Calculated properties

InGaSeS2 (Cmc21) | HSE06+D3 | energy of formation -0.73 eV per atom
thallium zinc gallium sulfide Tl2Zn3Ga4S12 (I-4) | r²SCAN+rVV10 | energy of formation -0.72 eV per atom
NaBiO3 (R3c) | DFT-r2SCAN | energy of formation -1.23 eV per atom
intermetallic HfPd2Pt (P4/mmm) | DFT-r2SCAN | energy of formation -0.98 eV per atom
calcium antimonide Ca2Sb (I4/mmm) | DFT-PBE | energy of formation -0.89 eV per atom
intermetallic MgPd2Ga2Sn (R3m) | DFT-r2SCAN | energy of formation -0.45 eV per atom
Re5Al4Si6 (I4) | DFT-r2SCAN | energy of formation -0.45 eV per atom
Mg2PoSe (I-42d) | r²SCAN+rVV10 | energy of formation -1.07 eV per atom
Eu2AsSe (P4/mmm) | r²SCAN+rVV10 | energy of formation -1.89 eV per atom
chromium titanium oxide CrTiO5 (P4/n) | r²SCAN+rVV10 | energy of formation -2.39 eV per atom
LiHS (Ama2) | r²SCAN+rVV10 | energy of formation -0.87 eV per atom [experimental value: LiHS (phase not stated): formation enthalpy -254.4 kJ/mol]
yttrium technetium silicide YTcSi (P4/nmm), ISPIN = 1 | DFT-r2SCAN | energy of formation -0.61 eV per atom
PbThF8 (P-1) | r²SCAN+rVV10 | energy of formation -3.28 eV per atom
RaYS2 (R-3m) | DFT-r2SCAN | energy of formation -2.21 eV per atom
Cs2AgBiCl6 double perovskite | vdW-DF3-opt2 | energy of formation -1.53 eV per atom
CeBe2N2 (I4/mmm) | DFT-r2SCAN | energy of formation -1.15 eV per atom